Computed values

Task: estimate the r2SCAN+rVV10, without spin-orbit coupling, over all directions result for Bi₂Ge₂S₅ (Pnma, orthorhombic).
Answer: me* 0.46 m0

Task: estimate the r2SCAN, without spin-orbit coupling, over all directions result for BaWN₃ (P2₁/c, monoclinic).
Answer: me* 0.97 m0